Calculated properties

At the DFT-r2SCAN level, TiPt4Al3 (P4/mmm) (constrained to the TiRh4Al3 lattice) shows an avg. NN distance rNN of 2.600 angstrom and a ⟨dNN⟩ (Pt site, 8-fold coordination) of 2.605 angstrom.

According to DFT-HSE06, AuSb2 (gold diantimonide) (Pnnm) (constrained to the PdSb2 lattice) (remark: without LO-TO splitting) has a highest-frequency Γ mode without LO–TO splitting of 198 cm⁻¹.